ordered Ba₀.₇₅Ca₀.₂₅F₂ [I4/mmm], neutral F vacancy defect (VF), 24-atom supercell, elemental reference states | r2SCAN | ΔEf 6.77 eV
silver bismuth tungstate (AgBiW₂O₈) [C2/m], neutral W vacancy defect (VW) (4-fold site), 24-atom supercell, elemental reference states | PBEsol | ΔEf 14.03 eV
In₆GaTe₄Se₃ [Cm], neutral In vacancy defect (VIn) (site 3 of 6), 42-atom supercell, elemental reference states | HSE06 (remark: doubtful: it includes the strain energy of another functional's geometry) | ΔEf 0.13 eV
SrCrF₄ [I4/mcm], neutral Sr self-interstitial (Srᵢ), 24-atom supercell, elemental reference states | HSE06 | ΔEf 2.07 eV